Simulation summary

1. Rb₂NiH₄ (space group I4/mmm): RPA@r2SCAN formation enthalpy -0.20 eV per atom